DFT results

rev-vdW-DF2//r2SCAN+rVV10 predicts that Mo(CO)6 adsorbed on a full inhibitor layer of CF3COOH (bound by CF3COOH + OH* → C2O2F3* + H2O; 3.4 per nm²) on a-SiO2 slab with 4.1 surface OH per nm² (1.45 nm² cell) (remark: not checked against measurements; one patch of a glass that a learned potential made; the slab has a lower form) has a molecular adsorption energy (negative if bound) of -0.44 eV.
rev-vdW-DF2//r2SCAN+rVV10 predicts that RuO4 adsorbed on a full inhibitor layer of trimethylamine (bound by NMe3 → C3H8N* + ½ H2; 3.2 per nm²), less one molecule per cell, on bare ruthenium(0001) (1.57 nm² cell) (remark: not checked against measurements) has a molecular adsorption energy (negative if bound) of -4.14 eV.
r2SCAN+rVV10 predicts that MoCl5 adsorbed on a full inhibitor layer of N,N-dimethylaniline (bound by PhNMe2 → C8H10N* + ½ H2; 2.0 per nm²) on bare W(110) (1.48 nm² cell) (remark: not checked against measurements; the adsorbed precursor is ionized, so this holds only at about one per cell) has a molecular adsorption energy (negative if bound) of -2.79 eV.